DFT results

crystal & space group & system & method & E$_{ads}$(H$_2$O) [eV] \\
\hline
ZnSc$_3$InGa$_4$TiO$_{15}$ & C2 & (100) slab & r2SCAN meta-GGA & -0.65 \\
Ba$_5$Sr$_2$O$_5$(O$_2$)$_2$ & I4/mmm & (001) slab & r2SCAN meta-GGA & -0.48 \\
Ba$_2$SrO(O$_2$)$_2$ & I4/mmm & (001) slab & r2SCAN meta-GGA & -0.42 \\